[r2SCAN+rVV10] monoclinic In2Te5 (diindium pentatelluride) [C2/m], (20-1) facet, top layer Te, then Te and In: cleavage energy = 19.6 meV/Å², tensile surface stress averaged over directions = 0.1 N/m
[r²SCAN] rocksalt tin monoarsenide (110) surface, top layer a half-occupied layer of SnAs, then SnAs: outer atoms move out from slab middle (Sn) = -0.26 Å, outer atoms move out from slab middle (As) = 0.07 Å